Q: What does DFT (r2SCAN) give for Ni5Co (P4/mmm)?
A: The compression modulus is 223 GPa.

Task: estimate the r2SCAN+U result for LiMn10O20 (C2/c).
Answer: compression modulus 115 GPa

Q: What does DFT (r2SCAN) give for Fe2Cu2Sr3O5S2 (I4/mmm)?
A: The compression modulus is 105 GPa.

Task: estimate the DFT (r2SCAN) result for Ti2Sc2O7 (C2/m).
Answer: compression modulus 147 GPa

Task: estimate the DFT (r2SCAN) result for TiFeCoSi (F-43m).
Answer: compression modulus 210 GPa

Task: estimate the DFT (r2SCAN) result for Mo5As4 (I4/m).
Answer: compression modulus 162 GPa

Q: What does r2SCAN+rVV10 give for MgBF5 (C2/c)?
A: The compression modulus is 40 GPa.

Q: What does DFT (r2SCAN) give for CaTeF6 (Fm-3m)?
A: The compression modulus is 57 GPa.

Task: estimate the r2SCAN+U result for FeMn2SbO6 (R3).
Answer: compression modulus 163 GPa

Task: estimate the DFT (r2SCAN) result for Fe4Co5 (I4/mmm).
Answer: compression modulus 202 GPa

Task: estimate the r2SCAN+U result for CrCsF4 (P-62m).
Answer: compression modulus 36 GPa

Task: estimate the r2SCAN+U result for CuMn2O5 (C2/c).
Answer: compression modulus 193 GPa

Task: estimate the DFT (PBEsol) result for In2Au2Sr (Pnma).
Answer: compression modulus 66 GPa

Task: estimate the r2SCAN+rVV10 result for As2TeSe2 (P21/c).
Answer: compression modulus 21 GPa

Q: What does DFT (PBEsol) give for NiAs-type ScTe?
A: The compression modulus is 71 GPa.

Task: estimate the r2SCAN+rVV10 result for Rb2Pb(SeO3)2 (R-3m).
Answer: compression modulus 42 GPa

Task: estimate the r2SCAN+rVV10 result for Si.
Answer: compression modulus 99 GPa
Experimentally, it has a bulk modulus of 97.9 GPa (298 K, adiabatic, Voigt-Reuss-Hill average).

Task: estimate the r2SCAN+U+rVV10 result for FeCuO3 (R-3).
Answer: compression modulus 213 GPa

Q: What does r2SCAN+U give for FeNa2CsO3 (Cmcm)?
A: The compression modulus is 55 GPa.

Q: What does DFT (r2SCAN) give for Zn3Ca5 (I4/mcm)?
A: The compression modulus is 29 GPa.

Task: estimate the DFT (r2SCAN) result for Ba4RbSb3O (I4/mcm).
Answer: compression modulus 26 GPa

Q: What does DFT (r2SCAN) give for Zr3Ge2 (P4/mbm)?
A: The compression modulus is 131 GPa.

Q: What does r2SCAN+rVV10 give for BeIn2Te4 (I-4)?
A: The compression modulus is 34 GPa.

Q: What does DFT (r2SCAN) give for NiTiGe (Pnma)?
A: The compression modulus is 172 GPa.

Q: What does DFT (r2SCAN) give for AlMgCaNaSi4O12 (C2)?
A: The compression modulus is 129 GPa.

Task: estimate the DFT (r2SCAN) result for FeSc2 (P-1).
Answer: compression modulus 69 GPa

Q: What does DFT (r2SCAN) give for Co2Fe8Ge (C2/m)?
A: The compression modulus is 169 GPa.

Task: estimate the r2SCAN+U+rVV10 result for BaCu4VO(PO4)4 (P4212).
Answer: compression modulus 85 GPa

Task: estimate the r2SCAN+rVV10 result for Hg3Ga2Se6 (R3).
Answer: compression modulus 37 GPa

Q: What does r2SCAN+rVV10 give for ZnTe (F-43m)?
A: The compression modulus is 52 GPa.
In the lab, it shows a bulk modulus of 52.8 GPa (zincblende, low-temperature limit).

Task: estimate the DFT (r2SCAN) result for TlLiO2 (I41/amd).
Answer: compression modulus 86 GPa

Task: estimate the DFT (r2SCAN) result for L12 Pt3Ni.
Answer: compression modulus 254 GPa